Simulation summary

crystal, space group, case, functional, remark, result
ferroelectric orthorhombic HfO2, -, "oxygen self-interstitial adjacent to hydrogen in an interstitial position, charge 0, spin 1/2, about C1 symmetry, nucleus: O with 1 H at 0.99 Å and 3 Hf at 2.14 to 2.40 Å, part of the defect, 2.29 Å from the atom with the most spin", r²SCAN on HSE06 geometries, this charge is never the stable one; the electron may be partly the host's own; in a test radical the isotropic part was over 25% off the all-electron value, isotropic ¹⁷O hyperfine coupling a -11.1 MHz; axial ¹⁷O hyperfine coupling b (A∥ = a + 2b) -3.44 MHz
monoclinic ZrO2, -, "oxygen self-interstitial, charge -1, spin 1/2, about C1 symmetry, nucleus: O with 3 Zr at 2.05 to 2.16 Å, 2.52 Å from the atom with the most spin", r²SCAN on HSE06 geometries, this charge is never the stable one; in a test radical the isotropic part was over 25% off the all-electron value, isotropic ¹⁷O hyperfine coupling a -10.4 MHz; axial ¹⁷O hyperfine coupling b (A∥ = a + 2b) -6.80 MHz
bixbyite In2O3, -, "vacant indium site adjacent to substitutional zinc on the indium site, charge -1, spin 1/2, on the In site with 6 O at a mean 2.18 Å and the In site with 6 O at a mean 2.19 Å, about C1 symmetry, nucleus: O with 1 O at 1.31 Å and 1 In at 2.47 Å, with the most spin", r²SCAN on HSE06 geometries, in a test radical the isotropic part was over 25% off the all-electron value, isotropic ¹⁷O hyperfine coupling a -76.7 MHz; axial ¹⁷O hyperfine coupling b (A∥ = a + 2b) -92.3 MHz
α-quartz SiO2, P3_221, "substitutional arsenic on the silicon site adjacent to substitutional aluminum on the silicon site, charge -1, spin 1/2, about C1 symmetry, nucleus: O with 1 As at 1.69 Å and 1 Al at 1.75 Å, 1.69 Å from the atom with the most spin", PBEsol on HSE06 geometries, this charge is never the stable one, isotropic ¹⁷O hyperfine coupling a -18.9 MHz; axial ¹⁷O hyperfine coupling b (A∥ = a + 2b) -12.0 MHz; quadrupole coupling eQVzz/h of ¹⁷O -7.37 MHz; net spin on the atom (in its Voronoi cell) 0.067 electrons
MgO, -, "hydrogen in an interstitial position adjacent to a vacant magnesium site, charge 0, spin 1/2, about C4v symmetry, nucleus: O with 5 Mg at 2.14 to 2.23 Å, with the most spin", DD-PBE0 on HSE06 geometries, "HSE06, which gave the structure, may spread the hole too far", isotropic ¹⁷O hyperfine coupling a -52.2 MHz; axial ¹⁷O hyperfine coupling b (A∥ = a + 2b) -124 MHz; quadrupole coupling eQVzz/h of ¹⁷O -15.9 MHz; net spin on the atom (in its Voronoi cell) 0.843 electrons
monoclinic InGaZnO4, P2/m, "substitutional silver on the gallium site, Ga and Zn ordered in rows, charge +1, spin 1/2, about Cs symmetry, nucleus: O with 2 Ga at 1.89 to 1.91 Å and 1 Zn at 2.02 Å, 2.62 Å from the atom with the most spin, mean of 2 alike", hybrid DFT (HSE06), -, isotropic ¹⁷O hyperfine coupling a -3.35 MHz; axial ¹⁷O hyperfine coupling b (A∥ = a + 2b) -5.66 MHz; quadrupole coupling eQVzz/h of ¹⁷O 4.80 MHz; field-gradient asymmetry η 0.58; net spin on the atom (in its Voronoi cell) 0.029 electrons; net s spin on the atom (in its PAW sphere) 0.001 electrons
zircon-type HfSiO4, -, "silicon on the hafnium site, charge +2, spin 1, about C1 symmetry, nucleus: O with 1 Si at 1.57 Å and 1 Hf at 2.06 Å, 2.85 Å from the atom with the most spin", PBEsol on HSE06 geometries, "a lower, rearranged state exists", isotropic ¹⁷O hyperfine coupling a -6.53 MHz; axial ¹⁷O hyperfine coupling b (A∥ = a + 2b) -10.1 MHz; quadrupole coupling eQVzz/h of ¹⁷O -2.14 MHz; net spin on the atom (in its Voronoi cell) 0.163 electrons
sapphire (Al2O3), -, "iron in an interstitial position, charge +3, spin 1/2, about Ci symmetry, nucleus: O with 1 Fe at 1.89 Å and 4 Al at 1.90 to 2.14 Å, 1.89 Å from the atom with the most spin, mean of 2 alike", r²SCAN on HSE06 geometries, in a test radical the isotropic part was over 25% off the all-electron value, isotropic ¹⁷O hyperfine coupling a -1.91 MHz; axial ¹⁷O hyperfine coupling b (A∥ = a + 2b) -2.77 MHz
monoclinic Ga2O3, -, "nitrogen in an interstitial position, charge 0, spin 1/2, about C1 symmetry, nucleus: O with 3 Ga at 1.83 to 1.95 Å, 2.74 Å from the atom with the most spin", DD-PBE0 on HSE06 geometries, -, isotropic ¹⁷O hyperfine coupling a -8.37 MHz; axial ¹⁷O hyperfine coupling b (A∥ = a + 2b) -2.18 MHz; quadrupole coupling eQVzz/h of ¹⁷O 6.64 MHz; net spin on the atom (in its Voronoi cell) 0.012 electrons
tetragonal SrTiO3, I4/mcm, "Al on Ti's site, charge +1, spin 1, about C1 symmetry, nucleus: O with 2 Ti at 1.96 Å and 2 Sr at 2.62 to 2.71 Å, 2.71 Å from the atom with the most spin, mean of 2 alike", hybrid DFT (HSE06), some of the distortion may be the host's own, isotropic ¹⁷O hyperfine coupling a -4.80 MHz; axial ¹⁷O hyperfine coupling b (A∥ = a + 2b) -5.14 MHz; quadrupole coupling eQVzz/h of ¹⁷O -1.59 MHz; field-gradient asymmetry η 0.82; net spin on the atom (in its Voronoi cell) 0.059 electrons; net s spin on the atom (in its PAW sphere) 0.002 electrons
tetragonal rutile SnO2, -, "substitutional iron on the tin site, charge -1, spin 5/2, about D2h symmetry, nucleus: O with 3 Sn at 2.05 to 2.07 Å, 4.67 Å from the atom with the most spin, mean of 2 alike", r²SCAN on HSE06 geometries, in a test radical the isotropic part was over 25% off the all-electron value, isotropic ¹⁷O hyperfine coupling a -1.80 MHz; axial ¹⁷O hyperfine coupling b (A∥ = a + 2b) -0.28 MHz
ZnO, -, "nitrogen in an interstitial position, charge +1, spin 1, about Cs symmetry, nucleus: O with 4 Zn at 1.92 to 1.98 Å, 2.95 Å from the atom with the most spin, mean of 2 alike", DD-PBE0 on HSE06 geometries, -, isotropic ¹⁷O hyperfine coupling a -5.00 MHz; axial ¹⁷O hyperfine coupling b (A∥ = a + 2b) -2.19 MHz; quadrupole coupling eQVzz/h of ¹⁷O -0.97 MHz; net spin on the atom (in its Voronoi cell) 0.024 electrons